{"formula": "Tl3ClBr2", "sg": "P-6m2, hexagonal", "xc": "PET-OMat-S (machine-learned potential)", "remark": "without LO-TO splitting", "ω_max(Γ) [cm-1]": 129}